Simulation summary

1. amorphous Si0.64Ca0.36OxNy (N/(N+O) = 0.58): r2SCAN with HSE06's shift (remark: a learned potential made the glass) calculated optical band gap (Tauc) 4.72 eV, refractive index at a wavelength of 633 nm 1.876
2. amorphous Ge32Se60Te8: r2SCAN with HSE06's shift (remark: a learned potential made the glass; this method failed a lab check: Tauc gap, between like materials) calculated optical band gap (Tauc) 1.37 eV
3. amorphous As28Ge41Te31: r2SCAN with HSE06's shift (remark: a learned potential made the glass; this method failed a lab check: Tauc gap, between like materials) calculated optical band gap (Tauc) 0.427 eV
4. amorphous Ge17S53Se30: r2SCAN with HSE06's shift (remark: a learned potential made the glass; this method failed a lab check: Tauc gap, between like materials) calculated optical band gap (Tauc) 2.01 eV
5. amorphous Al0.78Y0.22O1.5: r2SCAN with HSE06's shift (remark: a learned potential made the glass) calculated optical band gap (Tauc) 5.67 eV, refractive index at a wavelength of 633 nm 1.729
6. amorphous Hf–Al–O (18.8 at.% Hf, 17.4 at.% Al and 63.8 at.% O): r2SCAN with HSE06's shift (remark: a learned potential made the glass) calculated optical band gap (Tauc) 5.87 eV, refractive index at a wavelength of 633 nm 1.926
7. amorphous Si0.61Ba0.25Al0.14OxNy (N/(N+O) = 0.36): r2SCAN with HSE06's shift (remark: a learned potential made the glass) calculated optical band gap (Tauc) 4.77 eV, refractive index at a wavelength of 633 nm 1.767
8. amorphous As14Ge17Se69: r2SCAN with HSE06's shift (remark: a learned potential made the glass; this method failed a lab check: Tauc gap, between like materials) calculated optical band gap (Tauc) 1.81 eV
9. amorphous Ba0.39Si0.38La0.23O1.495: r2SCAN with HSE06's shift (remark: a learned potential made the glass) calculated optical band gap (Tauc) 5.67 eV, refractive index at a wavelength of 633 nm 1.775
10. amorphous Si0.76Y0.24OxNy (N/(N+O) = 0.54): r2SCAN with HSE06's shift (remark: a learned potential made the glass) calculated optical band gap (Tauc) 4.63 eV, refractive index at a wavelength of 633 nm 1.932
11. amorphous In12Sb28Te60: r2SCAN with HSE06's shift (remark: a learned potential made the glass; this method failed a lab check: Tauc gap, between like materials) calculated optical band gap (Tauc) 0.710 eV
12. amorphous Ge41S21Sb13Te25: r2SCAN with HSE06's shift (remark: a learned potential made the glass; this method failed a lab check: Tauc gap, between like materials) calculated optical band gap (Tauc) 0.464 eV